First-principles data

[MS2] MgY (space group P-6m2), neutral C interstitial, 24-atom cell (remark: doubtful: the cells may differ in a second way, such as a distortion that only some of them made, so their differences needn't come from the stated change): DOS near E_F (about ±0.4 eV) = 1.095 states/eV per atom
[PW91] fluorite-type cobalt disilicide, neutral vacancy on the Si sublattice (V_Si), 24-atom cell: DOS near E_F (about ±0.4 eV) = 0.437 states/eV per atom
[GGA-PBE] HfC (space group I4/mmm), P substituting for C, under +1% of biaxial strain in the (001) plane, 25% P: DOS near E_F (about ±0.4 eV) = 0.202 states/eV per atom
[GGA-PBE] rock-salt tantalum monocarbide (space group Fm-3m) (remark: doubtful): DOS near E_F (about ±0.4 eV) = 0.309 states/eV per atom
[GGA-PBEsol] Ba2CuHgS4 (space group P4/mmm) (remark: doubtful): DOS near E_F (about ±0.4 eV) = 0.116 states/eV per atom
[DFT-LDA] α-SnO (space group P4/nmm): DOS near E_F (about ±0.4 eV) = 0.034 states/eV per atom
[GGA-PBEsol] PtCuAl2 (space group P4mm): DOS near E_F (about ±0.4 eV) = 0.322 states/eV per atom
[GGA-PBE] TaTiC2 (space group P4/mmm): DOS near E_F (about ±0.4 eV) = 0.303 states/eV per atom
[vdW-DF-cx] SnGe9 (space group R3m), Ga atom occupying a Sn lattice site (Ga_Sn), 1 in 4: DOS near E_F (about ±0.4 eV) = 0.078 states/eV per atom
[rev-vdW-DF2] Pt3S2Se4 (space group P-3m1), Sn substituting for Pt (next to 6 Se), 1 in 12: DOS near E_F (about ±0.4 eV) = 0.201 states/eV per atom
[r²SCAN] TaNb3O8 (space group Cmmm), neutral vacancy on the O sublattice (V_O) (site 1 of 3), 24-atom cell (remark: doubtful: the average over energy may be far from the value at the Fermi level itself, and can even change the other way): DOS near E_F (about ±0.4 eV) = 0.232 states/eV per atom
[GGA-PBEsol] Si2CGe (space group P-4m2): DOS near E_F (about ±0.4 eV) = 0.190 states/eV per atom